First-principles data

| formula | symmetry | case | method | result |
|---|---|---|---|---|
| Nb7Ta2 | C2/m, monoclinic | (010) face, 7.0-Å-thick slab | r2SCAN | mean NN distance 2.796 Å; film thickness t from the outermost nuclear positions 4.612 Å; shortest interatomic distance 2.783 Å |
| B20 NiSi | P213, cubic | (001) face, 4.5-Å-thick slab | r2SCAN | mean NN distance 2.271 Å; film thickness t from the outermost nuclear positions 2.818 Å; shortest interatomic distance 2.254 Å |
| Cu2AsSe2S | Cmc21, orthorhombic | (010) face, 11.0-Å-thick slab | r2SCAN | mean NN distance 2.268 Å; film thickness t from the outermost nuclear positions 9.023 Å; shortest interatomic distance 2.197 Å |
| NiPdCo | C2/m, monoclinic | (100) face, 10.6-Å-thick slab | r2SCAN | mean NN distance 2.457 Å; film thickness t from the outermost nuclear positions 8.803 Å; shortest interatomic distance 2.352 Å |
| InBa2O3Cl | P4/nmm, tetragonal | (100) face, 8.4-Å-thick slab | r2SCAN | mean NN distance 2.394 Å; film thickness t from the outermost nuclear positions 6.949 Å; shortest interatomic distance 2.055 Å |
| CuNi5 | P4/mmm, tetragonal | (101) face, 9.6-Å-thick slab | PBEsol | mean NN distance 2.392 Å; film thickness t from the outermost nuclear positions 8.521 Å; shortest interatomic distance 2.328 Å |
| AlGa2In2N5 | C2, monoclinic | (100) face, 11.1-Å-thick slab | r2SCAN | mean NN distance 1.930 Å; film thickness t from the outermost nuclear positions 10.80 Å; shortest interatomic distance 1.832 Å |
| Al | - | slab cut parallel to the (0001) plane, ~14 Å thick, outermost Al replaced by Ag | PBEsol | mean NN distance 2.786 Å; separation of the outermost nuclei along the surface normal 11.54 Å; nearest-neighbor distance between a substituted site and the rest of the film 2.764 Å |